{"compound": "Ga1 La2 Pt4 Si3", "space_group": "P-4m2, tetragonal", "method": "r2SCAN meta-GGA", "⟨V_Bader⟩(La) [Å³]": 20.1, "⟨V_Bader⟩(Pt) [Å³]": 23.3, "⟨V_Bader⟩(Ga) [Å³]": 13.2, "⟨V_Bader⟩(Si) [Å³]": 13.0}